Computed values

Q: What does optB88-vdW//rev-vdW-DF2 give for the CH$_2$CO adsorbate on Mo(110) (remark: the same calculation in rev-vdW-DF2 missed its lab check)?
A: The chemisorption or physisorption energy (negative if bound) is -2.79 eV and the formation energy relative to CH$_4$(g), H$_2$O(g) and H$_2$(g) is 0.99 eV.